Simulation summary

[r²SCAN+rVV10] Mo3S2Te4 (space group P3m1): lowest ω_opt(Γ) (< 0 if imaginary) = 12.94 cm^-1
[DFT-PBEsol] MgSnO3 (space group P2_1/m), [010] axis strained by -2.4%, remaining dimensions unchanged: lowest ω_opt(Γ) (< 0 if imaginary) = 90.98 cm^-1
[DFT-PBEsol] trigonal Li2ZrF6: lowest ω_opt(Γ) (< 0 if imaginary) = 161.4 cm^-1, one-third of the trace of the high-frequency dielectric tensor = 2.371, directionally averaged long-wavelength refractive index = 1.540, double refraction (n_e − n_o) = 0.011
[DFT-PBEsol] Ge8SiC (space group Imm2), -1.2% (001) biaxial strain: lowest ω_opt(Γ) (< 0 if imaginary) = 57.30 cm^-1